Relaxed structures from a DFT study of Si on C's site at the C core of the basal 90° Shockley partial in SiC (P63mc)

They can include metastable forms and reference structures, such as a clean host or a free molecule. Learned potentials proposed many of the starting structures, and made any amorphous part.

The defect in the dipole's cell (C447Si449), relaxed in r2SCAN:
896
Lattice="19.5304 -20.1947 -1.4829 17.7455 20.1947 1.5496 0 0 12.3107" pbc="T T T"
C 6.987 -2.993 -0.067
Si 5.311 -2.257 -0.087
C 19.099 -17.971 -0.034
Si 20.897 -17.346 -0.032
C 20.982 -15.451 -0.009
C 15.688 -15.426 -0.016
Si 17.462 -14.802 -0.009
Si 22.774 -14.826 -0.001
C 17.499 -12.909 0.012
C 22.814 -12.921 0.024
Si 15.736 -12.278 0.013
Si 21.041 -12.286 0.021
Si 26.387 -12.31 0.048
C 10.428 -10.421 0.022
C 15.736 -10.399 0.032
C 21.051 -10.391 0.04
Si 13.963 -9.783 0.032
Si 19.272 -9.761 0.04
Si 24.618 -9.746 0.05
C 8.645 -7.958 0.004
Si 10.419 -7.366 0.036
C 31.81 -5.316 0.026
Si 6.923 -4.862 -0.027
Si 28.177 -4.575 0.035
C 33.731 -2.811 -0.009
C 28.167 -2.602 0
Si 31.964 -2.15 -0.024
C 26.397 -10.393 0.052
C 13.942 -7.906 0.051
C 19.25 -7.864 0.059
C 24.614 -7.83 0.065
C 29.971 -7.822 0.051
Si 15.696 -7.261 0.059
Si 21.022 -7.231 0.066
Si 26.398 -7.176 0.066
C 10.411 -5.519 0.061
C 15.645 -5.376 0.083
C 20.968 -5.34 0.087
C 26.382 -5.256 0.08
Si 12.133 -4.821 0.08
Si 17.393 -4.729 0.089
Si 22.737 -4.693 0.095
C 12.073 -2.93 0.124
C 17.281 -2.836 0.114
C 22.622 -2.8 0.125
Si 15.487 -2.219 0.123
Si 20.795 -2.188 0.119
Si 26.225 -2.076 0.132
C 20.581 -0.304 0.138
Si 18.777 0.323 0.128
Si 10.304 -2.403 0.15
C 15.285 -0.333 0.16
Si 13.472 0.285 0.21
Si 24.049 0.368 0.195
C 25.842 -0.221 0.3
C 9.881 -0.58 0.536
C 8.287 -0.554 1.128
C 29.618 -0.196 1.301
Si 7.876 -2.396 1.45
C 2.903 -0.319 1.426
Si 4.721 0.294 1.391
Si 31.408 0.385 1.423
C 4.927 2.186 1.441
Si 18.241 -17.333 1.507
C 23.653 -15.469 1.536
C 18.327 -15.442 1.527
Si 14.833 -14.779 1.527
Si 20.108 -14.812 1.533
C 14.857 -12.896 1.548
Si 13.091 -12.276 1.549
Si 7.764 -7.357 1.538
C 7.774 -5.503 1.522
C 4.42 -2.881 1.458
C 30.995 -2.759 1.528
Si 2.699 -2.216 1.458
Si 34.664 -2.185 1.524
Si 29.206 -2.051 1.499
C 34.873 -0.292 1.488
Si 36.675 0.333 1.502
C 31.585 2.273 1.496
Si 6.769 2.774 1.452
Si 33.358 2.881 1.51
Si 28.166 3.018 1.524
C 6.816 4.682 1.501
C 28.179 4.866 1.539
Si 29.948 5.448 1.537
Si 10.429 10.442 1.543
C 15.797 12.311 1.53
C 21.095 12.28 1.534
Si 17.581 12.932 1.527
Si 22.866 12.881 1.536
Si 12.24 12.977 1.528
C 17.639 14.824 1.506
C 22.898 14.757 1.514
Si 14.095 15.486 1.502
Si 19.429 15.45 1.502
C 19.546 17.348 1.472
Si 17.803 17.995 1.471
C 20.15 -12.913 1.555
C 25.486 -12.942 1.579
Si 18.382 -12.284 1.555
Si 23.71 -12.293 1.569
C 13.088 -10.41 1.566
C 18.388 -10.395 1.574
C 23.724 -10.388 1.584
Si 11.313 -9.813 1.564
Si 16.613 -9.766 1.575
Si 21.941 -9.754 1.583
Si 27.29 -9.744 1.595
C 11.302 -7.952 1.574
C 16.589 -7.877 1.594
C 21.927 -7.851 1.601
C 27.294 -7.816 1.601
Si 13.053 -7.3 1.589
Si 18.352 -7.244 1.601
Si 23.706 -7.209 1.607
Si 29.078 -7.168 1.589
C 13.017 -5.425 1.614
C 18.296 -5.356 1.624
C 23.665 -5.311 1.627
C 29.09 -5.235 1.576
Si 9.536 -4.924 1.598
Si 14.751 -4.753 1.625
Si 20.055 -4.715 1.63
Si 30.921 -4.659 1.562
Si 25.444 -4.646 1.63
C 15.948 2.205 1.65
C 21.252 2.228 1.645
C 26.431 2.387 1.637
Si 12.309 2.775 1.648
Si 17.709 2.84 1.64
Si 22.989 2.875 1.645
C 12.239 4.678 1.603
C 17.619 4.728 1.611
C 22.923 4.759 1.61
Si 8.622 5.298 1.565
Si 14.024 5.336 1.602
Si 19.383 5.366 1.607
Si 24.665 5.428 1.595
C 8.634 7.228 1.556
C 13.993 7.244 1.578
C 19.341 7.258 1.583
C 24.643 7.297 1.576
C 29.954 7.317 1.557
Si 12.204 7.869 1.569
Si 17.56 7.881 1.578
Si 22.869 7.891 1.579
Si 28.179 7.917 1.561
C 12.206 9.782 1.55
C 17.55 9.772 1.557
C 22.854 9.762 1.562
Si 15.776 10.41 1.551
Si 21.087 10.394 1.556
Si 26.396 10.374 1.565
C 9.546 -3.094 1.661
C 14.65 -2.859 1.657
C 19.937 -2.822 1.655
C 25.351 -2.747 1.668
Si 12.865 -2.259 1.674
Si 18.13 -2.202 1.654
Si 23.488 -2.158 1.668
C 17.934 -0.316 1.672
C 23.222 -0.28 1.72
Si 16.127 0.311 1.685
Si 21.424 0.337 1.681
C 10.513 2.091 1.659
C 12.588 -0.373 1.762
Si 10.708 0.189 1.938
Si 26.624 0.542 1.882
Si 7.48 0.205 2.767
Si 28.831 0.547 2.804
C 5.605 -0.361 2.888
C 19.098 -17.97 3.044
Si 20.895 -17.344 3.045
Si 6.929 -4.858 3.046
C 7 -2.984 3
Si 5.322 -2.257 2.981
C 32.232 -0.263 2.976
Si 2.056 0.321 2.969
Si 34.029 0.349 3.021
C 7.681 2.107 2.978
C 2.234 2.214 2.987
C 34.202 2.238 3.047
C 29.008 2.393 3.041
Si 4.049 2.829 2.985
Si 30.766 2.941 3.043
Si 5.926 5.336 3.04
C 14.971 14.842 3.045
C 20.281 14.804 3.046
Si 22.061 15.417 3.045
Si 16.773 15.465 3.041
C 16.888 17.363 3.015
C 15.688 -15.426 3.062
C 20.981 -15.45 3.069
Si 17.462 -14.802 3.069
Si 22.773 -14.825 3.077
C 17.499 -12.909 3.09
C 22.813 -12.92 3.102
Si 15.736 -12.278 3.091
Si 21.04 -12.286 3.099
Si 26.387 -12.309 3.124
C 10.428 -10.423 3.098
C 15.736 -10.398 3.109
C 21.051 -10.391 3.118
C 26.397 -10.392 3.13
Si 13.963 -9.782 3.108
Si 19.272 -9.761 3.118
Si 24.617 -9.746 3.127
C 8.647 -7.958 3.082
C 13.942 -7.903 3.125
C 19.25 -7.864 3.137
C 24.614 -7.829 3.142
C 29.971 -7.822 3.129
Si 10.42 -7.363 3.111
Si 15.696 -7.26 3.135
Si 21.022 -7.231 3.143
Si 26.398 -7.176 3.144
C 10.411 -5.514 3.133
C 31.809 -5.316 3.104
Si 28.177 -4.575 3.113
C 33.73 -2.811 3.069
C 28.167 -2.602 3.078
Si 31.963 -2.15 3.053
Si 9.542 2.7 3.141
C 9.526 4.635 3.119
C 14.939 4.714 3.147
C 25.546 4.829 3.135
C 30.812 4.814 3.07
Si 11.32 5.303 3.132
Si 16.714 5.356 3.144
Si 22.033 5.38 3.144
Si 27.301 5.462 3.089
C 11.31 7.226 3.11
C 16.673 7.254 3.12
C 21.996 7.265 3.121
C 27.294 7.322 3.098
Si 9.53 7.873 3.094
Si 14.886 7.876 3.114
Si 20.221 7.883 3.118
Si 25.519 7.908 3.111
C 9.536 9.794 3.083
C 14.882 9.775 3.093
C 20.206 9.766 3.098
C 25.509 9.768 3.105
Si 13.104 10.42 3.086
Si 18.437 10.404 3.092
Si 23.736 10.382 3.098
C 13.125 12.331 3.069
C 18.454 12.299 3.07
C 23.736 12.254 3.079
Si 14.917 12.946 3.065
Si 20.23 12.916 3.069
C 15.645 -5.376 3.159
C 20.969 -5.34 3.165
C 26.382 -5.256 3.158
Si 12.136 -4.82 3.157
Si 17.393 -4.728 3.166
Si 22.738 -4.694 3.172
C 12.079 -2.933 3.203
C 17.28 -2.835 3.19
C 22.623 -2.8 3.203
Si 10.311 -2.412 3.225
Si 15.484 -2.218 3.198
Si 20.797 -2.188 3.196
Si 26.225 -2.076 3.21
C 15.267 -0.332 3.228
C 20.585 -0.304 3.216
Si 18.783 0.323 3.206
C 13.254 2.175 3.196
C 18.613 2.216 3.182
C 23.868 2.258 3.19
Si 15.027 2.822 3.181
Si 20.362 2.851 3.179
Si 25.571 2.968 3.174
C 20.279 4.737 3.15
Si 13.439 0.282 3.272
Si 24.049 0.368 3.273
C 25.842 -0.222 3.378
C 9.882 -0.58 3.544
C 8.297 -0.562 4.195
C 29.618 -0.196 4.379
C 4.427 -2.878 4.531
Si 7.883 -2.399 4.524
Si 2.704 -2.215 4.532
C 2.921 -0.319 4.495
Si 4.753 0.292 4.453
Si 31.408 0.385 4.501
C 4.935 2.184 4.514
Si 6.777 2.768 4.525
Si 17.801 17.995 4.55
C 17.993 19.891 4.526
Si 18.241 -17.333 4.584
C 23.655 -15.469 4.611
C 18.326 -15.442 4.605
Si 14.833 -14.779 4.604
Si 20.108 -14.812 4.611
C 14.857 -12.897 4.626
C 20.15 -12.913 4.634
Si 13.092 -12.277 4.626
Si 18.382 -12.284 4.633
Si 23.711 -12.294 4.646
C 13.089 -10.412 4.642
Si 11.314 -9.816 4.639
C 11.305 -7.957 4.646
Si 7.764 -7.358 4.614
C 7.776 -5.503 4.597
Si 30.921 -4.659 4.64
C 30.995 -2.759 4.606
Si 34.662 -2.185 4.602
Si 29.206 -2.051 4.577
C 34.87 -0.292 4.565
Si 36.671 0.333 4.579
C 31.585 2.273 4.574
Si 33.358 2.881 4.588
Si 28.166 3.018 4.601
C 6.819 4.679 4.576
C 28.179 4.865 4.617
Si 8.623 5.302 4.636
Si 29.948 5.447 4.615
C 8.634 7.23 4.631
C 29.954 7.316 4.635
Si 12.205 7.871 4.646
Si 28.179 7.916 4.638
C 12.206 9.783 4.627
C 17.55 9.772 4.634
C 22.855 9.763 4.639
Si 10.429 10.443 4.621
Si 15.776 10.41 4.627
Si 21.087 10.395 4.633
Si 26.396 10.374 4.642
C 15.797 12.311 4.607
C 21.096 12.281 4.612
Si 17.581 12.932 4.605
Si 22.868 12.883 4.613
Si 12.24 12.977 4.605
C 17.638 14.824 4.583
C 22.902 14.759 4.591
Si 14.095 15.486 4.58
Si 19.428 15.45 4.58
C 19.543 17.347 4.552
C 25.488 -12.943 4.656
C 18.388 -10.395 4.652
C 23.724 -10.388 4.662
Si 16.613 -9.766 4.652
Si 21.941 -9.755 4.661
Si 27.29 -9.744 4.672
C 16.588 -7.876 4.671
C 21.927 -7.851 4.679
C 27.294 -7.816 4.679
Si 13.054 -7.303 4.665
Si 18.352 -7.244 4.678
Si 23.706 -7.209 4.685
Si 29.078 -7.168 4.667
C 13.019 -5.428 4.69
C 18.296 -5.356 4.701
C 23.665 -5.311 4.705
C 29.09 -5.235 4.654
Si 9.539 -4.928 4.672
Si 14.752 -4.753 4.702
Si 20.055 -4.715 4.708
Si 25.444 -4.646 4.708
C 9.552 -3.096 4.733
C 14.653 -2.859 4.734
C 19.937 -2.822 4.732
C 25.351 -2.746 4.746
Si 18.131 -2.202 4.73
Si 23.488 -2.158 4.746
C 17.933 -0.316 4.743
C 10.514 2.091 4.717
C 15.949 2.205 4.723
C 21.252 2.228 4.723
C 26.431 2.387 4.715
Si 12.311 2.776 4.719
Si 17.709 2.84 4.715
Si 22.989 2.875 4.723
C 12.24 4.679 4.679
C 17.62 4.728 4.687
C 22.923 4.758 4.687
Si 14.025 5.337 4.679
Si 19.383 5.366 4.684
Si 24.665 5.428 4.672
C 13.993 7.245 4.656
C 19.341 7.258 4.66
C 24.643 7.297 4.654
Si 17.561 7.882 4.655
Si 22.869 7.891 4.656
Si 12.869 -2.26 4.751
C 12.586 -0.373 4.835
C 23.222 -0.28 4.799
Si 16.125 0.312 4.752
Si 21.424 0.337 4.76
Si 10.704 0.187 4.958
Si 26.623 0.542 4.96
Si 7.497 0.202 5.848
Si 28.831 0.547 5.882
C 5.615 -0.362 5.964
Si 2.056 0.321 6.036
C 19.099 -17.97 6.121
Si 20.897 -17.346 6.122
C 20.982 -15.451 6.146
C 15.688 -15.426 6.14
Si 17.462 -14.803 6.147
Si 6.928 -4.863 6.121
C 7.001 -2.99 6.072
C 33.73 -2.811 6.147
Si 5.326 -2.258 6.056
Si 31.963 -2.15 6.131
C 32.232 -0.263 6.054
Si 34.029 0.349 6.099
C 7.693 2.107 6.054
C 2.235 2.214 6.061
C 34.202 2.238 6.125
C 29.008 2.393 6.118
Si 4.051 2.829 6.058
Si 30.766 2.941 6.121
C 30.812 4.814 6.148
Si 5.929 5.335 6.115
C 13.124 12.331 6.147
C 18.454 12.299 6.147
Si 14.917 12.946 6.143
Si 20.231 12.916 6.146
C 14.971 14.842 6.122
C 20.283 14.805 6.123
Si 22.063 15.419 6.12
Si 16.773 15.465 6.118
C 16.887 17.362 6.093
Si 22.775 -14.827 6.154
C 17.499 -12.909 6.168
C 22.814 -12.921 6.179
Si 15.736 -12.278 6.168
Si 21.041 -12.287 6.177
Si 26.388 -12.312 6.202
C 10.428 -10.422 6.176
C 15.736 -10.399 6.187
C 21.051 -10.391 6.195
C 26.398 -10.394 6.208
Si 13.963 -9.784 6.185
Si 19.272 -9.761 6.195
Si 24.618 -9.747 6.205
C 8.646 -7.962 6.158
C 13.942 -7.907 6.201
C 19.25 -7.864 6.215
C 24.614 -7.83 6.22
C 29.971 -7.822 6.207
Si 10.423 -7.377 6.183
Si 15.696 -7.261 6.212
Si 21.022 -7.231 6.221
Si 26.398 -7.176 6.222
C 10.418 -5.536 6.198
C 15.646 -5.376 6.236
C 20.968 -5.34 6.243
C 26.382 -5.256 6.236
C 31.809 -5.316 6.182
Si 12.138 -4.828 6.233
Si 17.394 -4.729 6.243
Si 28.177 -4.575 6.191
C 28.167 -2.602 6.156
Si 9.555 2.73 6.196
C 9.527 4.651 6.186
C 14.943 4.719 6.224
C 20.278 4.737 6.228
C 25.546 4.829 6.212
Si 11.325 5.312 6.207
Si 16.716 5.358 6.221
Si 22.033 5.38 6.222
Si 27.301 5.462 6.167
C 11.312 7.231 6.186
C 16.674 7.256 6.197
C 21.996 7.265 6.198
C 27.295 7.322 6.176
Si 9.53 7.872 6.172
Si 14.888 7.879 6.19
Si 20.221 7.883 6.196
Si 25.519 7.907 6.188
C 9.536 9.793 6.161
C 14.882 9.777 6.169
C 20.206 9.766 6.175
C 25.509 9.767 6.181
Si 13.105 10.421 6.164
Si 18.437 10.404 6.169
Si 23.736 10.381 6.175
C 23.736 12.254 6.157
Si 22.737 -4.693 6.25
C 12.085 -2.939 6.278
C 17.282 -2.836 6.267
C 22.622 -2.8 6.28
Si 10.32 -2.417 6.295
Si 15.49 -2.219 6.273
Si 20.795 -2.188 6.274
Si 26.225 -2.076 6.287
C 15.281 -0.331 6.295
C 20.581 -0.304 6.294
Si 13.47 0.288 6.33
Si 18.777 0.323 6.283
C 13.264 2.182 6.265
C 18.61 2.215 6.26
C 23.868 2.258 6.268
Si 15.033 2.827 6.255
Si 20.361 2.851 6.257
Si 25.571 2.968 6.252
Si 24.049 0.368 6.351
C 25.842 -0.222 6.456
C 9.899 -0.578 6.581
C 8.316 -0.583 7.281
C 29.618 -0.196 7.456
Si 4.725 0.294 7.513
C 4.425 -2.881 7.603
Si 7.894 -2.417 7.594
Si 2.702 -2.216 7.605
C 2.906 -0.319 7.563
C 34.873 -0.292 7.643
Si 31.408 0.385 7.579
C 4.933 2.184 7.587
Si 6.778 2.77 7.596
C 19.544 17.347 7.625
Si 17.802 17.995 7.625
C 17.993 19.891 7.597
Si 18.242 -17.334 7.662
C 23.656 -15.472 7.689
C 18.327 -15.442 7.682
Si 14.833 -14.779 7.682
Si 20.109 -14.813 7.688
C 14.857 -12.896 7.704
C 20.15 -12.914 7.711
C 25.488 -12.944 7.733
Si 13.092 -12.276 7.704
Si 18.382 -12.284 7.711
Si 23.712 -12.295 7.724
C 13.088 -10.41 7.721
C 18.388 -10.395 7.73
C 23.724 -10.389 7.739
Si 11.313 -9.814 7.719
Si 16.613 -9.766 7.73
Si 21.941 -9.755 7.739
Si 27.29 -9.745 7.75
C 11.302 -7.954 7.729
C 16.587 -7.877 7.749
Si 7.759 -7.369 7.691
Si 13.055 -7.309 7.741
Si 29.078 -7.169 7.745
C 7.767 -5.519 7.673
C 29.09 -5.235 7.731
Si 9.534 -4.973 7.728
Si 30.921 -4.659 7.718
C 30.995 -2.759 7.684
Si 34.664 -2.185 7.679
Si 29.206 -2.051 7.654
Si 36.675 0.333 7.655
C 10.549 2.172 7.741
C 31.585 2.273 7.652
Si 33.358 2.881 7.666
Si 28.166 3.018 7.679
C 6.821 4.678 7.652
C 28.179 4.866 7.695
Si 8.629 5.293 7.716
Si 29.948 5.448 7.692
C 8.637 7.224 7.711
C 13.998 7.253 7.733
C 19.341 7.258 7.738
C 24.643 7.297 7.731
C 29.954 7.316 7.712
Si 12.207 7.872 7.724
Si 17.561 7.882 7.733
Si 22.869 7.89 7.733
Si 28.18 7.916 7.716
C 12.207 9.784 7.706
C 17.55 9.773 7.712
C 22.854 9.761 7.716
Si 10.429 10.442 7.699
Si 15.776 10.411 7.705
Si 21.087 10.394 7.711
Si 26.396 10.371 7.719
C 15.797 12.312 7.685
C 21.095 12.28 7.689
Si 17.581 12.932 7.682
Si 22.867 12.881 7.69
Si 12.24 12.977 7.683
C 17.639 14.824 7.661
C 22.901 14.757 7.666
Si 14.095 15.486 7.658
Si 19.428 15.45 7.656
C 21.927 -7.851 7.757
C 27.294 -7.817 7.757
Si 18.351 -7.244 7.756
Si 23.706 -7.21 7.762
C 13.024 -5.438 7.764
C 18.295 -5.356 7.779
C 23.664 -5.311 7.783
Si 14.754 -4.754 7.779
Si 20.054 -4.715 7.786
Si 25.444 -4.646 7.786
C 9.544 -3.165 7.759
C 14.657 -2.859 7.809
C 19.936 -2.822 7.81
C 25.351 -2.746 7.823
Si 12.875 -2.26 7.822
Si 18.128 -2.202 7.809
Si 23.487 -2.158 7.824
C 17.928 -0.316 7.823
Si 16.117 0.311 7.834
Si 21.422 0.337 7.837
C 15.944 2.205 7.803
C 21.251 2.228 7.801
C 26.431 2.387 7.793
Si 12.331 2.814 7.783
Si 17.706 2.839 7.794
Si 22.989 2.875 7.8
C 12.254 4.704 7.755
C 17.619 4.728 7.765
C 22.922 4.758 7.765
Si 14.033 5.35 7.757
Si 19.383 5.365 7.762
Si 24.665 5.428 7.75
C 12.635 -0.362 7.883
C 23.221 -0.28 7.876
Si 10.822 0.298 7.886
Si 26.623 0.542 8.038
Si 7.388 0.217 8.943
C 5.552 -0.363 9.023
Si 28.831 0.547 8.96
C 7.005 -2.986 9.145
Si 5.319 -2.261 9.128
C 32.233 -0.263 9.131
Si 2.059 0.32 9.115
C 7.679 2.105 9.13
C 2.237 2.212 9.139
Si 4.052 2.825 9.136
C 19.1 -17.971 9.198
Si 20.898 -17.346 9.2
C 20.982 -15.452 9.223
C 15.688 -15.426 9.217
Si 17.462 -14.803 9.224
Si 22.775 -14.827 9.232
C 17.499 -12.909 9.246
Si 15.736 -12.278 9.246
C 8.645 -7.96 9.238
Si 6.93 -4.862 9.197
C 33.731 -2.811 9.225
C 28.167 -2.602 9.233
Si 31.963 -2.15 9.209
Si 34.031 0.348 9.176
C 34.203 2.238 9.202
C 29.008 2.393 9.196
Si 30.766 2.942 9.198
C 30.812 4.814 9.226
Si 5.93 5.333 9.192
Si 27.301 5.463 9.244
Si 9.531 7.871 9.25
C 9.536 9.793 9.238
C 14.883 9.778 9.248
Si 13.105 10.421 9.242
Si 18.437 10.404 9.247
C 23.732 12.248 9.234
C 13.125 12.332 9.225
C 18.454 12.299 9.225
Si 14.918 12.946 9.22
Si 20.23 12.916 9.223
C 14.972 14.842 9.2
C 20.283 14.805 9.2
Si 22.063 15.417 9.196
Si 16.774 15.465 9.196
C 16.888 17.363 9.17
C 22.814 -12.921 9.257
Si 21.041 -12.287 9.254
Si 26.388 -12.313 9.28
C 10.428 -10.422 9.255
C 15.736 -10.399 9.265
C 21.051 -10.391 9.273
C 26.398 -10.395 9.285
Si 13.963 -9.783 9.264
Si 19.272 -9.761 9.273
Si 24.618 -9.747 9.283
C 13.941 -7.905 9.282
C 19.25 -7.864 9.292
C 24.614 -7.83 9.298
C 29.971 -7.822 9.284
Si 10.419 -7.368 9.269
Si 15.695 -7.261 9.291
Si 21.021 -7.231 9.299
Si 26.398 -7.177 9.299
C 10.41 -5.518 9.291
C 15.644 -5.376 9.315
C 20.968 -5.34 9.32
C 26.382 -5.256 9.313
C 31.81 -5.316 9.259
Si 12.155 -4.849 9.31
Si 17.392 -4.728 9.322
Si 22.737 -4.693 9.328
Si 28.177 -4.575 9.269
C 17.279 -2.835 9.346
Si 10.329 -2.588 9.324
C 13.246 2.188 9.349
C 18.609 2.215 9.337
C 23.868 2.258 9.345
Si 9.568 2.685 9.281
Si 15.026 2.825 9.337
Si 20.36 2.851 9.335
Si 25.571 2.968 9.329
C 9.534 4.627 9.272
C 14.942 4.718 9.303
C 20.278 4.737 9.306
C 25.546 4.829 9.29
Si 11.327 5.308 9.287
Si 16.716 5.357 9.3
Si 22.032 5.38 9.3
C 11.312 7.229 9.265
C 16.674 7.256 9.275
C 21.996 7.265 9.276
C 27.295 7.322 9.253
Si 14.889 7.881 9.27
Si 20.221 7.882 9.273
Si 25.519 7.907 9.266
C 20.206 9.766 9.253
C 25.509 9.767 9.26
Si 23.734 10.378 9.253
C 12.113 -2.971 9.351
C 22.621 -2.8 9.358
Si 15.483 -2.218 9.354
Si 20.795 -2.188 9.352
Si 26.224 -2.076 9.365
C 15.265 -0.33 9.383
C 20.58 -0.304 9.371
Si 13.441 0.295 9.424
Si 18.776 0.323 9.361
Si 24.048 0.368 9.428
C 25.842 -0.221 9.534
Si 9.737 -0.495 9.676
C 8.033 -0.549 10.464
C 29.619 -0.196 10.534
C 2.909 -0.321 10.65
Si 4.729 0.289 10.615
Si 18.242 -17.334 10.739
C 4.428 -2.878 10.685
Si 7.847 -2.402 10.695
Si 2.703 -2.217 10.686
Si 29.206 -2.051 10.732
C 34.873 -0.292 10.721
Si 36.675 0.332 10.734
Si 31.408 0.385 10.656
C 4.933 2.181 10.669
C 31.585 2.273 10.729
Si 6.775 2.771 10.683
Si 33.358 2.881 10.743
C 6.819 4.679 10.731
C 17.639 14.824 10.738
C 22.902 14.76 10.744
Si 14.095 15.486 10.735
Si 19.429 15.45 10.734
C 19.546 17.348 10.703
Si 17.803 17.995 10.703
C 17.996 19.89 10.676
C 23.655 -15.471 10.767
C 18.327 -15.442 10.76
Si 14.833 -14.779 10.76
Si 20.109 -14.813 10.766
C 14.857 -12.896 10.781
C 20.15 -12.914 10.788
C 25.487 -12.943 10.812
Si 13.091 -12.276 10.782
Si 18.382 -12.284 10.788
Si 23.711 -12.294 10.801
C 13.088 -10.41 10.799
C 18.388 -10.395 10.807
C 23.724 -10.389 10.817
Si 11.313 -9.814 10.797
Si 16.613 -9.766 10.808
Si 21.941 -9.755 10.816
Si 27.29 -9.745 10.828
C 11.302 -7.953 10.808
C 16.588 -7.876 10.827
C 21.927 -7.851 10.834
C 27.294 -7.817 10.834
Si 7.761 -7.36 10.77
Si 13.054 -7.307 10.826
Si 18.351 -7.244 10.834
Si 23.706 -7.209 10.84
Si 29.078 -7.169 10.822
C 7.767 -5.507 10.755
C 29.09 -5.235 10.809
Si 9.528 -4.938 10.842
Si 30.921 -4.659 10.795
C 30.996 -2.759 10.761
Si 34.664 -2.185 10.757
Si 28.166 3.018 10.757
C 12.249 4.694 10.837
C 17.619 4.728 10.844
C 22.922 4.758 10.843
C 28.179 4.866 10.772
Si 8.628 5.289 10.794
Si 14.03 5.345 10.835
Si 19.383 5.365 10.84
Si 24.665 5.428 10.828
Si 29.948 5.448 10.77
C 8.636 7.222 10.787
C 13.996 7.249 10.811
C 19.341 7.258 10.816
C 24.643 7.297 10.809
C 29.954 7.316 10.79
Si 12.206 7.87 10.803
Si 17.561 7.882 10.811
Si 22.869 7.89 10.812
Si 28.179 7.916 10.794
C 12.206 9.783 10.783
C 17.55 9.772 10.79
C 22.854 9.761 10.795
Si 10.429 10.442 10.777
Si 15.776 10.411 10.784
Si 21.087 10.394 10.789
Si 26.396 10.372 10.798
C 15.798 12.312 10.763
C 21.095 12.281 10.767
Si 17.582 12.932 10.76
Si 22.867 12.882 10.768
Si 12.24 12.977 10.761
C 13.021 -5.435 10.854
C 18.295 -5.356 10.857
C 23.664 -5.311 10.86
Si 14.753 -4.754 10.86
Si 20.054 -4.715 10.863
Si 25.444 -4.646 10.863
C 9.528 -3.109 10.902
C 14.653 -2.86 10.893
C 19.936 -2.822 10.888
C 25.351 -2.746 10.901
Si 12.867 -2.262 10.908
Si 18.128 -2.202 10.887
Si 23.487 -2.158 10.901
C 17.928 -0.316 10.901
Si 16.117 0.311 10.914
Si 21.422 0.337 10.914
C 10.539 2.141 10.916
C 15.943 2.205 10.881
C 21.251 2.228 10.878
C 26.431 2.387 10.87
Si 12.323 2.799 10.886
Si 17.706 2.839 10.872
Si 22.989 2.875 10.878
C 12.642 -0.37 11.013
C 23.221 -0.28 10.953
Si 26.624 0.543 11.115
Si 10.826 0.27 11.332
Si 7.393 0.211 12.045
Si 28.831 0.547 12.037
C 5.555 -0.359 12.152
C 32.233 -0.263 12.209
Si 2.058 0.32 12.199
C 7.67 2.11 12.219
C 2.235 2.212 12.218
Si 4.051 2.826 12.217
C 16.889 17.363 12.248
Si 34.031 0.348 12.254
C 34.203 2.238 12.28
C 29.008 2.393 12.274
Si 30.766 2.942 12.276
C 30.812 4.814 12.304
Si 5.928 5.335 12.271
Si 27.301 5.463 12.322
C 11.311 7.227 12.344
C 27.295 7.322 12.331
Si 9.53 7.87 12.328
Si 14.887 7.878 12.348
Si 25.519 7.908 12.344
C 9.536 9.792 12.316
C 14.882 9.776 12.326
C 20.206 9.766 12.331
C 25.509 9.768 12.338
Si 13.105 10.42 12.32
Si 18.437 10.404 12.325
Si 23.735 10.38 12.331
C 13.125 12.331 12.302
C 18.454 12.299 12.303
C 23.733 12.252 12.312
Si 14.918 12.946 12.298
Si 20.23 12.917 12.302
C 14.972 14.842 12.278
C 20.283 14.806 12.278
Si 22.064 15.419 12.276
Si 16.774 15.465 12.273
C 13.259 2.178 12.435
C 18.609 2.215 12.415
C 23.868 2.258 12.423
Si 9.539 2.711 12.389
Si 15.03 2.825 12.418
Si 20.361 2.851 12.412
Si 25.571 2.968 12.407
C 9.523 4.641 12.358
C 14.941 4.716 12.381
C 20.278 4.737 12.384
C 25.546 4.829 12.368
Si 11.321 5.305 12.366
Si 16.715 5.357 12.378
Si 22.032 5.38 12.378
C 16.674 7.255 12.353
C 21.996 7.265 12.354
Si 20.221 7.882 12.351
C 17.995 19.89 13.756
